Calculated properties

Crystal, Symmetry, System, Method, Calculated smallest direct gap [eV]
orthorhombic OSrTeZn (100), #36, 6.4-Å-thick slab, HSE06, 3.100
orthorhombic Cs3FH2 (001), #71, 13.0-Å-thick slab, HSE06, 3.473